Computed values

At the r2SCAN+rVV10//rev-vdW-DF2 level, the elementary step CHNC* → CH* + CN* on Ni-terminated δ-phase Ni2Si(100) (b < a < c setting) (remark: not checked against measurements) shows a reaction energy (each species adsorbed separately) of -0.76 eV. At the rev-vdW-DF2//r2SCAN+rVV10 level, the reaction O-H* + Ru(EtCp)2 → O-Ru(EtCp)* + EtCpH (Ru(EtCp)2 = bis(ethylcyclopentadienyl)ruthenium) at a full inhibitor layer of (dimethylamino)trimethylsilane (bound by SiMe3(NMe2) + H* → SiC3H9* + C2H7N; 2.5 per nm²), less one molecule per cell, on SiO2(101) (α-cristobalite, 4.9 single SiOH/nm²) (simulation cell cross-section 1.63 nm²) (remark: not checked against measurements; the separated products may be too high) shows a reaction energy (from the separated reactants to the separated products) of 1.96 eV. According to optB88-vdW//rev-vdW-DF2, the reaction CH3CHCH* → CH3CCH* + H* on Ru(0001) (remark: not checked against measurements) has a reaction energy (each species adsorbed separately) of -0.43 eV. According to r2SCAN+rVV10//rev-vdW-DF2, the reaction Ir(CH3C(O)CC(CH3)O)(acac)2* → Ir(acac)2* + CH3C(O)CC(CH3)O* on Ir(111) (acac: acetylacetonate) (remark: this method puts whole depositions too far uphill) has a reaction energy (each species adsorbed separately) of -0.49 eV. At the RPBE//rev-vdW-DF2 level, MoO2Cl(ads) → MoOCl(ads) + O(ads) on Mo(110) at an O precoverage of 8.0 nm⁻² (cell cross-section 1.12 nm^2) (remark: this method puts whole depositions too far uphill; the layer rearranges into a higher form than its reference, and a lower one may exist) shows a reaction energy (each species adsorbed separately) of 0.00 eV. At the rev-vdW-DF2//r2SCAN+rVV10 level, the reaction Hf(OiPr)4 → Hf(OiPr)3* + OiPr* (Hf(OiPr)4 = tetraisopropoxohafnium) at a full inhibitor layer of bis(dimethylamino)dimethylsilane (bound by SiMe2(NMe2)2 → SiC4H12N* + C2H6N*; 1.3 per nm²) on clean (110) surface of tungsten (simulation cell cross-section 1.48 nm²) (remark: not checked against measurements; the inhibitors move aside, over an unknown barrier) shows a reaction energy (from the separated reactants to the adsorbed products) of 0.64 eV. At the r2SCAN+rVV10 level, the reaction Ru(chd)(CO)3 → C9H7O3Ru* + H* (by C-H scission; Ru(chd)(CO)3 = tricarbonyl(1,3-cyclohexadiene)ruthenium) on amorphous MoO3 with 4.1 OH per nm² (a model of molybdenum's native oxide) (1.46 nm² cell) (remark: not checked against measurements; one patch of a glass that a learned potential made) shows a reaction energy (from the separated reactants to the adsorbed products) of -0.69 eV. At the ωB97M-V//r2SCAN+rVV10 level, the reaction Ru(dmbd)(CO)3 → Ru(dmbd)(CO)2* + CO (Ru(dmbd)(CO)3 = tricarbonyl(2,3-dimethylbutadiene)ruthenium) on Si(100)-(2×1) with two H per dimer, one on each dimer atom (simulation cell cross-section 1.18 nm²) (remark: not checked against measurements) shows a reaction energy (from the separated reactants to the adsorbed products) of -0.13 eV, a reaction energy (from the separated reactants to the separated products) of 0.11 eV and a desorption energy of the gaseous product of 0.24 eV. At the rev-vdW-DF2 level, the surface reaction Al(CH3CH(CH2)CH3)Cl2(ads) → Al(CH3CH(CH2)CH3)Cl(ads) + Cl(ads) on aluminum-terminated Al3Ti(110) (remark: this method puts whole depositions too far uphill) shows a reaction energy (each species adsorbed separately) of 0.21 eV. At the ωB97M-V//r2SCAN+rVV10 level, the reaction Hf(NEtMe)4 → HfC12H32N4(H)* (in which the surface's O-H bond parts, with what it took from the surface in brackets; Hf(NEtMe)4 = tetrakis(ethylmethylamido)hafnium) at a full inhibitor layer of acetylacetone (enol) (bound by Hacac + OH* → C5H7O2* + H2O; 3.3 per nm²), less one molecule per cell, on amorphous HfO2 with 6.7 OH/nm² (simulation cell cross-section 1.19 nm²) (remark: not checked against measurements; a product has no bond to the surface, and might desorb; one patch of a glass that a learned potential made) shows a reaction energy (from the separated reactants to the adsorbed products) of -0.02 eV. At the r2SCAN+rVV10//rev-vdW-DF2 level, the reaction RhCl(PF3)2* → Rh(PF3)2* + Cl* on Rh(111) (remark: this method puts whole depositions too far uphill; the slab's lower magnetic state isn't used) shows a reaction energy (each species adsorbed separately) of 0.01 eV. According to r2SCAN+rVV10//rev-vdW-DF2, CH3CH2CH2CH3(ads) → CH3CH2CH2CH2(ads) + H(ads) on the Pt(111) surface (remark: not checked against measurements) has a reaction energy (each species adsorbed separately) of -0.25 eV.